rev-vdW-DF2 gives RhCl3 adsorbed on Rh(111) precovered with 11.9 H per nm² (1.01 nm² cell) a net atoms-in-molecules (AIM) charge of the adsorbate of -0.63 e, a work function change upon adsorption, ΔΦ of 0.26 eV and a largest harmonic frequency of the adsorbed species of 270 cm-1.
r2SCAN gives the Fe$_{\mathrm{Ga}}$-Va$_{\mathrm{N}}$ complex in hexagonal GaN (spin state with total moment 5 μB for defect charge +3 and 4 μB for defect charge +2, metastable form of the defect at charge +3) (remark: one charge would lose its carrier to a band) a mass-weighted displacement ΔQ between charge states +3 and +2 of 2.47 amu^½ Å and a maximum displacement of any atom between the q = +3 and q = +2 geometries of 0.15 Å.
RPBE gives an ideal fcc Cu crystal ((321) planes pulled apart along their normal at 0 K, in-plane lattice constrained, no shear, smallest repeat cell with slip ruled out, positive for tension) a normal stress σ at a strain of 0% of 0.4 GPa, a normal stress σ at a strain of 3% of 5.4 GPa, a normal stress σ at a strain of 6% of 9.1 GPa, a normal stress σ at a strain of 9% of 11.9 GPa, a normal stress σ at a strain of 12% of 14.0 GPa and a normal stress σ at a strain of 15% of 15.3 GPa.
r2SCAN gives a Ga atom (bonded to 5 O; 2.39 Å from the defect) at interstitial H (charge +1; as a hydroxyl; nearest metals Zn at 2.4 Å, Ga at 2.4 Å, Zn at 2.6 Å, In at 2.7 Å and Ga at 2.8 Å) in amorphous mixed oxide of indium, gallium and zinc in the atomic proportions 1:1:4 (remark: such values missed their lab check; a learned potential made the glass; includes a lasting rearrangement of the glass) a ⁷¹Ga quadrupole coupling C_Q (eQV_zz/h) of 8.8 MHz and an electric field gradient asymmetry parameter of 0.45.